DFT results

According to r²SCAN, La₂Sc₂O₅ [Pnma] has a crystallographic density D_x of 5.61 g/cm^3, an E_hull (compound itself excluded from the hull) of 70 meV/atom and a cohesive energy per atom of 6.83 eV per atom.
At the r2SCAN, from the optical spectrum level, Nd₄TaN₅ [C2/m] shows a conduction-electron plasma energy of 4.19 eV.
According to r2SCAN, of the electrons alone, at long wavelengths, La₂Al₂TeSe₅ [Amm2] has a birefringence Δn of 0.022 and an index of refraction (n) of 3.058.
According to HSEsol, AgNiCoO4 [Pna21] has a cell volume per atom of 11.4 Å³/atom.
At the optB86b-vdW level, Mo₂SiSe₂S₄ [P3̄m1] shows a crystallographic density D_x of 4.96 g/cm^3 and an E_hull (compound itself excluded from the hull) of 26 meV/atom.
According to r2SCAN+U, NaLiAg₆Ni₂Pd₂O₁₂ [R3] has an E_form of -0.75 eV per atom.
At the Meep, on r2SCAN with the gap of HSE06 level, YAlH₆ [R3̄m] shows a WGP extinction ratio at 193 nm of 23.6 dB and a WGP transmittance at 193 nm of 28 %.
At the r²SCAN level, Sc₂B₂C [R3̄m] shows a cell volume per atom of 11.3 Å³/atom.